According to r2SCAN+rVV10, a single Co adatom on the Cu(100) surface whose outermost layer is one-quarter W (remark: not checked against measurements; the adatom is metastable, as it's lower once it enters or rearranges the surface; the adatom is partly embedded, or the surface buckles under it; the added element's arrangement is assumed) has a hopping diffusion barrier in the easiest direction of 0.525 eV and a barrier for exchange with a surface atom of 0.710 eV.